DFT results

- amorphous In-Ga-Zn oxide (In:Ga:Zn = 1:1:4), Zn atom (bonded to 5 O; 3.29 Å from the defect) at an O vacancy (charge 0; the missing O was bonded to 1 In, 1 Ga and 2 Zn; nearest metals Ga at 1.6 Å, Zn at 1.7 Å, In at 2.4 Å, Zn at 2.6 Å and Zn at 3.3 Å): DFT (r2SCAN) (remark: not checked against measurements; a learned potential made the glass; with the core hole its sign may differ) Zn 1s BE shift (initial state only) vs. mean Zn BE of the defect-free film -0.02 eV, Zn 1s binding energy shift in the initial-state approximation, relative to the same atom without the defect 0.10 eV
- amorphous gallium zinc oxide with an atomic Ga:Zn ratio of 1:5, Zn atom (bonded to 3 O; 3.78 Å from the defect) at interstitial H (charge +1; as a hydroxyl; nearest metals Zn at 2.4 Å, Zn at 2.6 Å, Zn at 2.6 Å, Zn at 3.0 Å and Ga at 3.0 Å): DFT (r2SCAN) (remark: not checked against measurements; a learned potential made the glass; without the cell's charged background, about 0.2 eV higher per unit of positive charge; with the core hole its sign may differ) Zn 1s BE shift (initial state only) vs. mean Zn BE of the defect-free film 1.27 eV, Zn 1s binding energy shift in the initial-state approximation, relative to the same atom without the defect 0.02 eV
- amorphous InGaZnO_x (In/Ga/Zn molar ratio 4/2/3), Zn atom (bonded to 4 O; 2.90 Å from the defect) at interstitial H (charge +1; as a hydroxyl; nearest metals Zn at 2.3 Å, Zn at 2.4 Å, Zn at 2.8 Å, In at 2.9 Å and Zn at 2.9 Å): DFT (r2SCAN) (remark: not checked against measurements; a learned potential made the glass; without the cell's charged background, about 0.2 eV higher per unit of positive charge; with the core hole its sign may differ) Zn 1s BE shift (initial state only) vs. mean Zn BE of the defect-free film 0.28 eV, Zn 1s binding energy shift in the initial-state approximation, relative to the same atom without the defect -0.06 eV
- amorphous InGaZnO4 of low density (5.24 g/cm³), Zn atom (bonded to 4 O; 3.40 Å from the defect) at interstitial H (charge -1; as H on metal; nearest metals Zn at 1.6 Å, Zn at 1.7 Å, In at 3.3 Å, Zn at 3.4 Å and Zn at 3.4 Å): DFT (r2SCAN) (remark: not checked against measurements; a learned potential made the glass; usually not the lowest form at this charge; without the cell's charged background, about 0.2 eV higher per unit of positive charge; with the core hole its sign may differ) Zn 1s BE shift (initial state only) vs. mean Zn BE of the defect-free film -0.55 eV, Zn 1s binding energy shift in the initial-state approximation, relative to the same atom without the defect -0.31 eV
- amorphous InGaZnO_x (In/Ga/Zn molar ratio 1/1/2), Zn atom (bonded to 4 O; to 5 O without the defect; 2.58 Å from the defect) at an O vacancy holding two H (charge +2; as one H on metal and a hydroxyl; the missing O was bonded to 1 In and 3 Zn; nearest metals Zn at 2.0 Å, Zn at 2.0 Å, In at 2.1 Å, Zn at 2.4 Å and Zn at 3.6 Å): DFT (r2SCAN) (remark: not checked against measurements; a learned potential made the glass; without the cell's charged background, about 0.2 eV higher per unit of positive charge; with the core hole its sign may differ) Zn 1s BE shift (initial state only) vs. mean Zn BE of the defect-free film 0.11 eV, Zn 1s binding energy shift in the initial-state approximation, relative to the same atom without the defect 0.34 eV
- amorphous In-Ga-Zn oxide (In:Ga:Zn = 2:1:1), Zn atom (bonded to 4 O; 4.00 Å from the defect) at an O vacancy holding one H (charge -1; as H on metal; the missing O was bonded to 2 In and 2 Zn; nearest metals Zn at 1.5 Å, Zn at 2.1 Å, In at 2.5 Å, In at 2.5 Å and In at 2.9 Å): DFT (r2SCAN) (remark: not checked against measurements; a learned potential made the glass; it may ionize in a larger cell; metals trap two of the electrons, and in HSE06 such forms are almost never as stable as charge +1; includes a lasting rearrangement of the glass; without the cell's charged background, about 0.2 eV higher per unit of positive charge; with the core hole its sign may differ) Zn 1s BE shift (initial state only) vs. mean Zn BE of the defect-free film -0.16 eV, Zn 1s binding energy shift in the initial-state approximation, relative to the same atom without the defect 0.10 eV
- amorphous InGaZnO_x (In/Ga/Zn molar ratio 2/1/2), Zn atom (bonded to 4 O; to 5 O without the defect; 2.67 Å from the defect) at an O vacancy (charge +2; the missing O was bonded to 2 In and 1 Zn; nearest metals In at 2.1 Å, In at 2.4 Å, Zn at 2.7 Å, Ga at 3.1 Å and Zn at 3.4 Å): DFT (r2SCAN) (remark: not checked against measurements; a learned potential made the glass; without the cell's charged background, about 0.2 eV higher per unit of positive charge; with the core hole its sign may differ) Zn 1s BE shift (initial state only) vs. mean Zn BE of the defect-free film -0.06 eV, Zn 1s binding energy shift in the initial-state approximation, relative to the same atom without the defect 0.55 eV
- amorphous InGaZnO_x (In/Ga/Zn molar ratio 5/1/6), Zn atom (bonded to 4 O; 3.64 Å from the defect) at an O vacancy holding one H (charge +1; as H on metal; the missing O was bonded to 1 In, 1 Ga and 1 Zn; nearest metals Ga at 1.8 Å, Zn at 2.0 Å, In at 2.5 Å, Zn at 3.3 Å and In at 3.8 Å): DFT (r2SCAN) (remark: not checked against measurements; a learned potential made the glass; without the cell's charged background, about 0.2 eV higher per unit of positive charge; with the core hole its sign may differ) Zn 1s BE shift (initial state only) vs. mean Zn BE of the defect-free film 0.09 eV, Zn 1s binding energy shift in the initial-state approximation, relative to the same atom without the defect -0.06 eV
- amorphous InGaZnO_x (In/Ga/Zn molar ratio 1/3/2), Zn atom (bonded to 4 O; 3.08 Å from the defect) at an O vacancy (charge +2; the missing O was bonded to 3 Ga; nearest metals Ga at 1.7 Å, Ga at 1.9 Å, Zn at 3.1 Å, Zn at 3.3 Å and Ga at 3.4 Å): DFT (r2SCAN) (remark: not checked against measurements; a learned potential made the glass; includes a lasting rearrangement of the glass; without the cell's charged background, about 0.2 eV higher per unit of positive charge; with the core hole its sign may differ) Zn 1s BE shift (initial state only) vs. mean Zn BE of the defect-free film 0.03 eV, Zn 1s binding energy shift in the initial-state approximation, relative to the same atom without the defect 0.22 eV
- amorphous InGaZnO_x (In/Ga/Zn molar ratio 2/1/3), Zn atom (bonded to 4 O; 3.68 Å from the defect) at an O vacancy (charge 0; the missing O was bonded to 2 In and 2 Zn; nearest metals Zn at 1.6 Å, In at 1.7 Å, In at 2.4 Å, Zn at 2.4 Å and Zn at 3.7 Å): DFT (r2SCAN) (remark: not checked against measurements; a learned potential made the glass; with the core hole its sign may differ) Zn 1s BE shift (initial state only) vs. mean Zn BE of the defect-free film 0.29 eV, Zn 1s binding energy shift in the initial-state approximation, relative to the same atom without the defect 0.23 eV
- amorphous indium zinc oxide with an atomic In:Zn ratio of 1:5, Zn atom (bonded to 3 O; to 4 O without the defect; 3.56 Å from the defect) at an O vacancy holding one H (charge -1; as H on metal; the missing O was bonded to 4 Zn; nearest metals Zn at 1.8 Å, Zn at 1.9 Å, Zn at 2.1 Å, Zn at 2.7 Å and Zn at 3.1 Å): DFT (r2SCAN) (remark: not checked against measurements; a learned potential made the glass; it may ionize in a larger cell; metals trap two of the electrons, and in HSE06 such forms are almost never as stable as charge +1; without the cell's charged background, about 0.2 eV higher per unit of positive charge; with the core hole its sign may differ) Zn 1s BE shift (initial state only) vs. mean Zn BE of the defect-free film 0.61 eV, Zn 1s binding energy shift in the initial-state approximation, relative to the same atom without the defect 0.24 eV
- amorphous InGaZnO_x (In/Ga/Zn molar ratio 5/1/3), Zn atom (bonded to 5 O; 3.97 Å from the defect) at interstitial H (charge -1; as a hydroxyl; nearest metals Zn at 2.4 Å, In at 2.6 Å, Zn at 2.6 Å, In at 2.7 Å and Zn at 2.9 Å): DFT (r2SCAN) (remark: not checked against measurements; a learned potential made the glass; it may ionize in a larger cell; metals trap two of the electrons, and in HSE06 such forms are almost never as stable as charge +1; includes a lasting rearrangement of the glass; without the cell's charged background, about 0.2 eV higher per unit of positive charge; with the core hole its sign may differ) Zn 1s BE shift (initial state only) vs. mean Zn BE of the defect-free film -0.62 eV, Zn 1s binding energy shift in the initial-state approximation, relative to the same atom without the defect -0.20 eV